Simulation summary

When the V_{O}–Sc_{Zr} center in monoclinic zirconium oxide (charge 0, spin 1/2, on the O site with 3 Zr at a mean 2.09 Å, about C1 symmetry, nucleus: Zr with 6 O at 2.04 to 2.26 Å, with the most spin) is calculated with r²SCAN on HSE06 geometries (remark: not checked against measurements), the C_Q(⁹¹Zr) is -52.1 MHz.
We ran HSE06 on the P_{Si}–N_{O} center in zircon-type ZrSiO4 (charge +1, spin 1/2, about Cs symmetry, nucleus: Zr with 7 O at 2.12 to 2.42 Å and 1 N at 2.33 Å, 2.33 Å from the atom with the most spin) and found that its C_Q(⁹¹Zr) is -32.3 MHz, its electric field gradient asymmetry parameter is 0.16, its site spin magnetisation (Voronoi-cell integration) is -0.012 electrons, its net s-electron spin within the atom's projector augmented-wave sphere is -0.002 electrons, its p-orbital spin population in the atom's PAW sphere is -0.001 electrons and its d contribution to the site's PAW-sphere spin magnetisation is -0.009 electrons.
When the point defect Cr_{Hf} in hafnium zirconate in Pc (polar orthorhombic phase, Hf and Zr in alternate (001) planes, charge -1, spin 3/2, about C1 symmetry, nucleus: Zr with 7 O at 2.04 to 2.27 Å, 3.36 Å from the atom with the most spin) is calculated with DD-PBE0 on HSE06 geometries (remark: not checked against measurements), the C_Q(⁹¹Zr) is -22.1 MHz.